Simulation summary

Within EV93, the (1 0 0) face of Ca3PdZn8 (C2/m) (4.4 Å slab) is found to have a work function of 2.89 eV.
A (11-20) film of AgPdSn2 (t ≈ 10 Å, outermost Sn atoms replaced with Ga) was studied in BEEF-vdW, where its work function equals 4.39 eV.
The (10-10) face of Au2La3Mg3Pd (P-62m) (13.4 Å slab) was studied in r2SCAN+SOC, where its work function equals 2.85 eV.
Within r2SCAN meta-GGA, the (010) surface of CaMgPd (Pnma) (8.6 Å film) is found to have a work function of 3.29 eV.
Within PBEsol+D3, the (001) surface of HgSe (Pmmn) (19.2 Å film) is found to have a work function of 4.53 eV.
The (1 1 0) face of CaMgY2 (P4/mmm) (7.9 Å slab) was studied in r2SCAN+SOC, where its work function equals 3.08 eV.
The (0 1 0) face of Ge4ScZr (Amm2) (7.6 Å slab) was studied in r2SCAN meta-GGA, where its work function equals 4.41 eV.
Within vdW-DF3-opt2, the (1 0 0) face of Mo4NbW2 (I4mm) (7.9 Å slab) is found to have a work function of 4.31 eV.
Within r2SCAN meta-GGA, the (11-20) face of CMo2Si (P-6m2) (7.4 Å slab) is found to have a work function of 4.19 eV.
Within optPBE-vdW, the (1 0 1) face of Ag3Cu7 (P4/mmm) (11.2 Å slab) is found to have a work function of 4.53 eV.
Within r2SCAN meta-GGA, the (1 0 0) face of Nb6PtV (I4/mmm) (9.1 Å slab) is found to have a work function of 4.41 eV.
A (100) film of CoScZr2 (thickness t ≈ 9 Å (ordered-cell indices), Fe substitution at the outermost Co sites) was studied in HSE06 hybrid DFT (remark: doubtful), where its work function equals 3.23 eV.